Computed values

According to PBEsol, the fcc Rh(111) / 4 atomic planes of CsCl-type RuAl(110) / fcc Rh(111) junction (in bottom-up order, commensurate supercell of 10:5:10 surface cells, at most 3.2% strain, no twist between close-packed rows, electrodes mutually aligned) (remark: the same calculation in r2SCAN missed its lab check; an idealized interface) has a work of adhesion (between the RuAl and the upper Rh) of 4.74 J/m².
At the r2SCAN level, the coincidence interface of B20 CoSi(001) with Ti-terminated TiN(111) (lattices matched 6:15 by surface cells, in-plane rotation 0°, TiN lattice strained to fit by 1.5% and -2.4%) (remark: this method missed its lab check; an idealized interface; the interface was relaxed in a higher electronic state) shows a work of adhesion of 3.92 J/m².
According to RPBE, the fcc Ir(111) / 2 atomic planes of bcc Mo(110) / fcc Ir(111) junction (listed from the bottom up, matched at 15:14:15 surface cells, strained by up to 1.4%, each crystal's close-packed rows turned from the last one's by 11° then 11°, the two leads aligned) (remark: the same calculation in r2SCAN missed its lab check; an idealized interface; a layer is distorted or partly rebuilt; a lower structure may exist) has a work of adhesion (between the Mo and the upper Ir) of 5.04 J/m².
According to r2SCAN, the hcp Ru(0001) / 4 atomic planes of rock-salt HfN(001) / hcp Ru(0001) junction (listed from the bottom up, matched at 5:3:5 surface cells, strained by up to 2.3%, each crystal's close-packed rows turned from the last one's by 14° then 14°) (remark: this method missed its lab check; an idealized interface) has a work of adhesion (between the HfN and the upper Ru) of 2.68 J/m².
At the r2SCAN level, the coincidence interface of Ru(0001) with two sheets of graphene (13:16 surface unit cell match, twist angle 13.9°, graphene strain -1% and -1%) (remark: this method missed its lab check; an idealized interface; a lower structure may exist) shows a work of adhesion of 0.11 J/m².
According to r2SCAN, the Ta-terminated rock-salt TaN(111) / Si-terminated fluorite CoSi2(111) junction (written bottom/top, 13:9 surface unit cells matched, mismatch strain up to 0.3%, each crystal twisted by 14° from the previous one (close-packed rows)) (remark: this method missed its lab check; an idealized interface) has a work of adhesion (between the lower TaN and the upper CoSi2) of 4.01 J/m².
According to RPBE, the C11b MoSi2(110) / CsCl-type RhAl(110) junction (written bottom/top, 8:11 surface unit cells matched, mismatch strain up to 2.2%, each crystal twisted by 13° from the previous one (close-packed rows)) (remark: the same calculation in r2SCAN missed its lab check; an idealized interface) has a work of adhesion (between the lower MoSi2 and the upper RhAl) of 2.33 J/m².
At the r2SCAN level, the bcc W(110)/bcc Ta(110) (4 ML)/bcc W(110) trilayer (bottom-to-top order, ≤2.7% strain, close-packed directions aligned) (remark: this method missed its lab check; an idealized interface) shows a work of adhesion (between the Ta and the upper W) of 6.47 J/m².